## yttrium and scandium co-doped monoclinic HfO2 (P21/c) on 3.12% and 3.12% of cation sites respectively, with 1.56% of O sites vacant for charge compensation, relaxed lattice parameters and positions (zero stress), one Hf30YScO63 SQS, no configurational averaging
HSE results
remark: not checked against measurements
shortest pseudocubic lattice parameter: 5.142 angstrom
intermediate pseudocubic lattice constant: 5.183 angstrom
longest pseudocubic axis: 5.303 angstrom

## tetragonal Hf0.5Zr0.5O2 (P42/nmc) whose O sites are 6.25% vacant, uncompensated, relaxed lattice parameters and positions (zero stress), one Hf16Zr16O60 SQS, no configurational averaging
r²SCAN+rVV10 results
remark: not checked against measurements
shortest pseudocubic lattice parameter: 5.051 angstrom
intermediate pseudocubic lattice constant: 5.058 angstrom
longest pseudocubic axis: 5.164 angstrom

## titanium-doped Hf0.5Zr0.5O2, monoclinic P21/c polymorph, 12.5% cation-site doping, relaxed lattice parameters and positions (zero stress), one Hf14Zr14Ti4O64 SQS, no configurational averaging
HSE results
remark: not checked against measurements
shortest pseudocubic lattice parameter: 5.096 angstrom
intermediate pseudocubic lattice constant: 5.149 angstrom
longest pseudocubic axis: 5.290 angstrom

## antipolar orthorhombic (Pbca) ZrO2 with Gd on 6.25% of the cation sites and compensating vacancies on 1.56% of the O sites, clamped to the polar phase's (111) plane at -1% biaxial strain, in its own lowest orientation, one quasi-random Zr30Gd2O63 cell
r²SCAN results
remark: not checked against measurements
shortest pseudocubic lattice parameter: 5.053 angstrom
intermediate pseudocubic lattice constant: 5.116 angstrom
longest pseudocubic axis: 5.266 angstrom

## antipolar orthorhombic Pbca HfO2 with cation fractions of 12.5% lanthanum and 6.25% tungsten, relaxed lattice parameters and positions (zero stress), one Hf26La4W2O64 SQS, no configurational averaging
r²SCAN+rVV10 results
remark: not checked against measurements
shortest pseudocubic lattice parameter: 5.077 angstrom
intermediate pseudocubic lattice constant: 5.123 angstrom
longest pseudocubic axis: 5.286 angstrom

## Si:HfO2, tetragonal P42/nmc, 6.25% cation-site substitution with 3.12% O-site vacancies that are not charge-compensated, relaxed lattice parameters and positions (zero stress), one Hf30Si2O62 SQS, no configurational averaging
GGA-PBEsol results
remark: not checked against measurements
shortest pseudocubic lattice parameter: 5.013 angstrom
intermediate pseudocubic lattice constant: 5.033 angstrom
longest pseudocubic axis: 5.170 angstrom

## monoclinic P21/c ZrO2 with 6.25% Si substitution on the cation sublattice and 1.56% uncompensated vacancies on the O sublattice, relaxed lattice parameters and positions (zero stress), one Zr30Si2O63 SQS, no configurational averaging
r²SCAN+rVV10 results
remark: not checked against measurements
shortest pseudocubic lattice parameter: 5.139 angstrom
intermediate pseudocubic lattice constant: 5.165 angstrom
longest pseudocubic axis: 5.357 angstrom

## P42/nmc tetragonal HfO2, Sc on 6.25% of cation sites, compensating O vacancies on 1.56% of O sites, ε_xx = ε_yy = 0% referred to the polar phase's (111) plane, this phase's own lowest-energy orientation, one SQS realization, Hf30Sc2O63
LDA results
remark: not checked against measurements; the tetragonal cell is distorted, and is tetragonal only on average
shortest pseudocubic lattice parameter: 5.027 angstrom
intermediate pseudocubic lattice constant: 5.073 angstrom
longest pseudocubic axis: 5.077 angstrom

## non-polar orthorhombic (Pbcn) HfO2, clamped to the polar phase's (011) plane at +1% biaxial strain, in its own lowest orientation
GGA-PBEsol results
remark: not checked against measurements
shortest pseudocubic lattice parameter: 4.865 angstrom
intermediate pseudocubic lattice constant: 5.281 angstrom
longest pseudocubic axis: 5.561 angstrom

## vacancy-containing Hf0.5Zr0.5O2, antipolar o-phase (Pbca), 1.56% of O lattice sites unoccupied without compensation, relaxed lattice parameters and positions (zero stress), one Hf16Zr16O63 SQS, no configurational averaging
GGA-PBEsol results
remark: not checked against measurements
shortest pseudocubic lattice parameter: 5.006 angstrom
intermediate pseudocubic lattice constant: 5.049 angstrom
longest pseudocubic axis: 5.233 angstrom

## orthorhombic antipolar HfO2 (space group No. 61, Pbca) containing calcium on 3.12% of its cation sites and charge-balancing oxygen vacancies on 1.56% of its O sites, ε_xx = ε_yy = +2% referred to the polar phase's (111) plane, this phase's own lowest-energy orientation, one SQS realization, Hf31CaO63
LDA results
remark: not checked against measurements
shortest pseudocubic lattice parameter: 5.010 angstrom
intermediate pseudocubic lattice constant: 5.054 angstrom
longest pseudocubic axis: 5.229 angstrom

## O-deficient, Mg-doped monoclinic HfO2 (P21/c), 3.12% of cation sites holding Mg and 1.56% of O sites empty for charge neutrality, ε_xx = ε_yy = -1% referred to the polar phase's (111) plane, this phase's own lowest-energy orientation, one SQS realization, Hf31MgO63
r²SCAN+rVV10 results
remark: not checked against measurements; the monoclinic phase is strongly distorted
shortest pseudocubic lattice parameter: 5.032 angstrom
intermediate pseudocubic lattice constant: 5.148 angstrom
longest pseudocubic axis: 5.353 angstrom